Simulation summary

Calculations on gaseous InI (name: indium monoiodide) with ωB97X-D3(BJ) yield a distance between the indium and iodine atoms of 2.698 Å. With PBE0-D3(BJ), we obtain for gaseous InI2 an interatomic distance between the central indium atom and the iodine atom of the ligand of 2.712 Å, a partial charge on the central In from IAO population analysis of 0.37 e and a q(In) of the central atom from Bader analysis of 0.81 e.